Within HISS, an O vacancy near the SiO2/4H-SiC interface on the polar basal-plane faces (5.3 Å into the amorphous SiO2 from interface 2, the C face, (000-1), of 4H-SiC against SiO2, at a site bonded to 2 Si) (remark: one site in one model; a metastable level in HSE06; the same calculation in HSE06 missed its lab check) is found to have a (+2/+1) charge transition level above the VBM of 4H-SiC of 1.43 eV and a (+1/0) charge transition level above the VBM of 4H-SiC of 0.28 eV.